Simulation summary

crystal  symmetry  system  functional  remark  result  expt.
Pb4HfS6 (lead hafnium sulfide)  R-3c  -  HSE06, on the structure from r2SCAN+rVV10  -  high-frequency dielectric constant (HSE06) 10.32  -
La4As3 (lanthanum arsenide)  I-43d  (211) surface  r2SCAN+rVV10  -  specific surface energy 1.09 J/m^2  -
ScHf2Ir2PtSnBiTe  Imm2  -  r²SCAN  -  mean atomic volume 21.5 Å³ per atom  -
Mg3B4O  R-3m  -  r²SCAN  -  formation energy per atom -0.87 eV/atom  -
NaBa2SrTi2Ta2O12  R-3m  -  r²SCAN  -  formation energy per atom -3.24 eV/atom  -
BaSr5O6  P4/mmm  temperature: 300  Boltzmann equation in PET-MAD, on a structure that the potential relaxed and DFT didn't  -  average phonon linewidth as a percentage of frequency at 300 K from a BTE calculation with a machine learning potential (MLP) 8.12 %  -
ordered CaGe0.5Si1.5  Imm2  -  r²SCAN  -  net magnetization 0.00 μ_B/atom  -
Pb3As2 (lead arsenide)  R-3m  -  optB86b-vdW  -  mean atomic volume 29.0 Å³ per atom  -
PbCuCrS3 (lead copper chromium sulfide)  Cmcm  -  HSE06  -  calculated direct band gap 1.34 eV  -
LiZn3  R-3c  -  a learned potential, harmonic, on a structure that the potential relaxed and DFT didn't  -  minimum optical mode frequency at Γ from a machine-learning force field (MLFF, imaginary modes negative) -38 cm⁻¹; ω_max(Γ) (MLIP, no LO-TO splitting) 393 cm⁻¹; minimum phonon frequency over cell-doubling q-points with a machine-learned interatomic potential (negative values denote imaginary frequencies) 44 cm⁻¹; wavenumber of the largest imaginary mode from a machine-learned force field (written as negative, 0 if absent) -38 cm⁻¹; maximum phonon frequency (machine-learning potential) 398 cm⁻¹  -
BeGaBO4  I-4  -  HSE06  -  net magnetization 0.00 μ_B/atom  -
Cu4Mo5O17 (copper molybdenum oxide)  P-1  -  r²SCAN  -  formation energy per atom -1.72 eV/atom  -
ScVCrSn intermetallic  F-43m  -  r²SCAN  -  mean atomic volume 18.1 Å³ per atom  -
RbPbF3  R3c  -  DD-r2SCANH with spin-orbit coupling  -  calculated VBM–CBM gap 6.50 eV  -
Nb6AuIn  Pm-3  -  r²SCAN  -  formation energy per atom -0.08 eV/atom  -
ilmenite-type CaSnO3  -  -  Boltzmann equation in the hybrid HSE06  -  ratio of coherences' conductivity κC to total lattice thermal conductivity at 300 K (Boltzmann equation, HSE06) 2.39 %; κL,max/κL,min (HSE06, 300 K) 1.5; smallest eigenvalue of the HSE06 κl tensor at 300 K 9.15 W m-1 K-1; mode-averaged phonon linewidth normalized by frequency at 300 K with the HSE06 hybrid functional 1.5 %; orientationally averaged κph at T = 300 K from the BTE with HSE06 force constants 11.97 W m-1 K-1  CaSnO3 (Pnma): thermal conductivity 0.0327 W/(cm K), or 3.27 W/(m K) (ceramic, 318.7 K, sample density 5.08 g/cm3, water absorption 0.57%, longitudinal heat flow)
Pd2AuBe3 intermetallic  P-3m1  -  r²SCAN  -  formation energy per atom -0.41 eV/atom  -
orthorhombic In2W3O12  -  -  r²SCAN  -  low-frequency dielectric constant 5.7  -
CrVO4-type TiSiO4  -  -  r²SCAN  -  calculated direct band gap 2.19 eV  -
K2Na5F  P-3m1  (0001) surface  r²SCAN  perhaps lowered by a distortion  specific surface energy 0.20 J/m^2  -
CdMnFe4O8  F-43m  -  r2SCAN+U, by a search for non-collinear orders  -  net moment μ_net with unconstrained spin directions 15.00 μB per formula unit  -
PtSn3S8 (platinum tin sulfide)  P-3m1  -  HSE06+D3  -  formation energy per atom -0.50 eV/atom  -
Co3IrGe3Sb6Te3  R-3  (21-31) surface, no spin  r²SCAN  may be polar  specific surface energy 0.97 J/m^2  -
Nb4C2NCl2  P-3m1  spin-orbit: if heavy  isotropic Eliashberg theory in r2SCAN  -  Tc (isotropic Migdal–Eliashberg) 17.6 K  -
MgBeS2 (magnesium beryllium sulfide)  Pna2_1  temperature: 300  Boltzmann equation in r2SCAN+rVV10  -  directionally averaged lattice thermal conductivity κL at 300 K from the r2SCAN phonon BTE 18.85 W m-1 K-1; minimum over directions of the lattice thermal conductivity (LTC) at 300 K using r²SCAN with a dispersion correction 17.8 W m-1 K-1; r2SCAN Boltzmann-transport lattice thermal conductivity anisotropy (highest/lowest direction) at 300 K 1.16; mean fractional phonon linewidth at T = 300 K from r²SCAN Boltzmann transport calculations 0.64 %; off-diagonal share of the lattice thermal conductivity at 300 K from r2SCAN Boltzmann transport 1.13 %  -
Zr5Ti3Tc intermetallic  R3  spin-orbit: if heavy  anisotropic Eliashberg theory in r2SCAN  -  Tc (anisotropic Eliashberg, r2SCAN, any SOC correction included) 8.0 K  -
HBO2  P2_1  -  r²SCAN  -  formation energy per atom -1.97 eV/atom  HBO2 (phase not stated): formation enthalpy -794.25 kJ/mol, or -2.058 eV/atom (298.15 K)
Lu2ZrO5  Cmc21  start: r²SCAN  G₀W₀@r2SCAN  -  min. Eg^dir (G0W0, r2SCAN start) 6.54 eV; G₀W₀/r²SCAN gap difference Eg(direct) − Eg(fundamental) 0.00 eV  -
Li3CuS8 (lithium copper sulfide)  Pc  -  r²SCAN  -  mean imaginary relative permittivity ε″ due to interband transitions in the 800–2500 nm range 8.8; ⟨σ_abs⟩/V over the 700–1350 nm band for a small sphere in H₂O 16.1 μm² per μm³; ⟨σ_abs⟩/V over the 400–700 nm band for a small sphere in H₂O 8.4 μm² per μm³  -
BeAl2S4 (beryllium aluminum sulfide)  I-4  -  HSE06  -  calculated VBM–CBM gap 3.93 eV  -
KMgPO4·H2O  Pc  -  r²SCAN  -  formation energy per atom -2.23 eV/atom  -
SmBiTe  P4/nmm  -  r²SCAN  -  bulk modulus 60 GPa  -